Task: estimate the r²SCAN shifted to the HSE06 gap result for La₂MnN₃ in Immm, orthorhombic.
Answer: refractive index at long wavelengths 3.41, electronic permittivity 11.6, refractive index at 589 nm 2.93, birefringence at long wavelengths 0.953, birefringence at 589 nm 0.611 and onset of direct absorption at 1 per μm 0.96 eV

Q: What does r²SCAN give for ZrNbAl₆ in P4/mmm, tetragonal?
A: The energy of formation is -0.48 eV per atom.

Task: estimate the r²SCAN result for CaAuZnAl2 in I4mm.
Answer: field gradient Vzz (Ca) 1.66 ×10²¹ V/m², field gradient's asymmetry (Ca) 0.00, quadrupole coupling size (Ca) 1.64 MHz, highest NQR line (Ca) 0.351 MHz, field gradient Vzz (Zn) -1.65 ×10²¹ V/m² and field gradient's asymmetry (Zn) 0.00

Task: estimate the r²SCAN result for Sn-119 Mossbauer data on AuSnSe₂ in R-3m, rhombohedral.
Answer: isomer shift against CaSnO3 or SnO2 (Sn) 2.85 mm/s, quadrupole splitting (Sn) -0.03 mm/s, field gradient Vzz (Sn) 0.31 ×10²¹ V/m² and field gradient's asymmetry (Sn) 0.00